DFT results

orthorhombic Ca2Pt2Zn intermetallic (No. 71) by r²SCAN -> density 8.53 g/cm³, energy above competing phases -29 meV/atom, cohesive energy 4.35 eV/atom, states at Fermi level 0.40 per eV per atom
rhombohedral B144 Ca1 Mg15 N16 (No. 160) by r²SCAN -> density 2.61 g/cm³, energy above competing phases 0 meV/atom, cohesive energy 6.10 eV/atom
triclinic La7 N16 O8 Ta8 V1 (No. 1) by HSE06 -> density 8.94 g/cm³, energy above competing phases 92 meV/atom
rhombohedral H2 Ho1 I1 (No. 166) by r2SCAN+rVV10 -> density 7.02 g/cm³, energy above competing phases 4 meV/atom
orthorhombic Nd1 Se2 Te1 (No. 63) by optB86b-vdW -> density 6.69 g/cm³, energy above competing phases 22 meV/atom, states at Fermi level 0.18 per eV per atom
rhombohedral Cl1 N1 Zr1 (No. 166) by r2SCAN+rVV10 -> density 4.50 g/cm³, energy above competing phases -194 meV/atom, cohesive energy 6.22 eV/atom
breyite (CaSiO3) (P-1) by r²SCAN -> density 3.08 g/cm³, energy above competing phases 14 meV/atom, cohesive energy 6.32 eV/atom; vs experiment: density = 2.9 g/cm³ (wollastonite 1A, X-ray density)
La5TcSn2 (Ibam), no spin by r2SCAN+rVV10 -> density 6.89 g/cm³, cohesive energy 4.91 eV/atom, states at Fermi level 0.507 per eV per atom
wolframite-type MgMoO4 by r2SCAN+U -> density 4.69 g/cm³, energy above competing phases -45 meV/atom
cubic MgCd3S4 (magnesium cadmium sulfide) (No. 215) by r2SCAN+rVV10 -> density 4.17 g/cm³, energy above competing phases 17 meV/atom, cohesive energy 3.26 eV/atom
orthorhombic MgRhSi (magnesium rhodium silicide) (No. 62) by r2SCAN+rVV10 -> density 5.65 g/cm³, energy above competing phases -71 meV/atom, cohesive energy 4.88 eV/atom, states at Fermi level 0.36 per eV per atom
orthorhombic La2Pd5Ga3 intermetallic (No. 72) by r²SCAN -> density 8.74 g/cm³, energy above competing phases 21 meV/atom, cohesive energy 4.53 eV/atom, states at Fermi level 0.54 per eV per atom